crystal	symmetry	method	total magnetic moment per atom [μB per atom]
Cs3NpF6	C2/m	r2SCAN+U	0.40
Ti4PdZn3	Pmma, #51	DFT (r2SCAN)	0.00
La6PtSb2	P-62m, #189	r2SCAN+rVV10	0.10
Cs3Na2LaCl9	P-3m1, #164	r2SCAN+rVV10	0.07
MnGa2I6Cl2	C2/m	r2SCAN+U+rVV10	0.00
Ce6Pt11In14	C2/m, #12	DFT (r2SCAN)	0.19
Cs2AmCl8	C2/m, #12	r2SCAN+rVV10	0.00
Fe2AlSi	Pm-3m, #221	DFT (r2SCAN)	0.09